Hf3Zn3N (Fd-3m, #227), dilute-limit La incorporation by r²SCAN (remark: it replaces Hf; with a chemical potential of -0.75 eV for the replaced atom) => heat of solution from its element 1.04 eV
Mg2Pt (I4/mcm), dilute Mo solute by r²SCAN (remark: it replaces Mg; with a chemical potential of -0.34 eV for the replaced atom) => heat of solution from its element 2.22 eV
Hf3Cu4Si2 (P-62m, #189), dilute Si-site B by r²SCAN (remark: with a chemical potential of -1.57 eV for the replaced atom) => heat of solution from its element -0.69 eV
Hf5Ge3 (P6_3/mcm, #193), dilute-limit As incorporation by r²SCAN (remark: it replaces Ge; with a chemical potential of -1.13 eV for the replaced atom) => heat of solution from its element -1.53 eV
BaAu3Ge (P4/nmm, #129), dilute-limit V incorporation by r²SCAN (remark: it replaces Au; with a chemical potential of -0.32 eV for the replaced atom) => heat of solution from its element 0.43 eV
Sr2Cu2O5 (Pbam, #55), dilute-limit Co incorporation by r²SCAN (remark: it replaces Cu; with a chemical potential of -0.94 eV for the replaced atom) => heat of solution from its element -2.86 eV
FeNi8 (I4/mmm, #139), dilute-limit La incorporation by r²SCAN (remark: it replaces Fe; with a chemical potential of -0.54 eV for the replaced atom) => heat of solution from its element 2.02 eV
Ta4AlC3 MAX phase, dilute-limit V incorporation by r²SCAN (remark: it replaces Ta; with a chemical potential of -1.0 eV for the replaced atom) => heat of solution from its element -0.95 eV
NiAs-type ScTe (P63/mmc), dilute Mn solute by r2SCAN+rVV10 (remark: it replaces Sc; with a chemical potential of -0.45 eV for the replaced atom) => heat of solution from its element 1.20 eV
Ca2RuO4 (P21/c), dilute Cu solute by r²SCAN (remark: it replaces Ru; with a chemical potential of -0.4 eV for the replaced atom) => heat of solution from its element 0.50 eV
α-zirconium monosilicide, dilute-limit As incorporation by r²SCAN (remark: it replaces Si; with a chemical potential of -1.24 eV for the replaced atom) => heat of solution from its element -1.08 eV
Sc2RuAl3 (P6_3/mmc, #194), dilute-limit Sn incorporation by r²SCAN (remark: it replaces Al; with a chemical potential of -0.85 eV for the replaced atom) => heat of solution from its element -0.41 eV